Calculated properties

| Compound | Space group | Functional | Remark | ΔH_f [eV/atom] |
|---|---|---|---|---|
| La3NTe3 | #12 | r2SCAN meta-GGA | - | -1.88 |
| CuSnZr | #186 | HSE06 hybrid DFT | doubtful: it includes the strain energy of another functional's geometry | -0.47 |
| Fe2Co5RuGa8 | I4/mmm | r2SCAN meta-GGA | - | -0.15 |
| Co3Pd2 | #194 | HSE06 hybrid DFT | - | -0.19 |
| Sn2Ge7Si3 | Cm | HSE06 hybrid DFT | - | 0.10 |
| Ta3Al2C | P4132 | HSE06 hybrid DFT | - | -0.58 |
| MgNbRuAl | F-43m | WC | doubtful: it includes the strain energy of another functional's geometry | -0.30 |
| Cs2Li2SSe | #2 | r2SCAN meta-GGA | - | -1.22 |
| NiTi2W | #123 | r2SCAN+rVV10 | - | -0.18 |
| AuPd4Sn | #12 | HSE06 hybrid DFT | doubtful: it includes the strain energy of another functional's geometry | -0.47 |
| Sc2SiZn3 | #69 | vdW-DF3-opt2 | - | -0.50 |
| Hf2Co4Ga3 | C2/m | r2SCAN meta-GGA | - | -0.37 |
| Ru16SiGe | C2/m | GGA-PBEsol | doubtful: it relaxed to a cell whose proportions differ from the given one's by over 8% | 0.02 |
| hexagonal Laves phase TaV2 | - | BEEF-vdW | doubtful: it includes the strain energy of another functional's geometry | -0.12 |
| Cu2SiTe3 | #43 | SCAN+rVV10 | doubtful: it includes the strain energy of another functional's geometry | -0.06 |
| Hf3AlN | Cmcm | HSE06 hybrid DFT | - | -1.01 |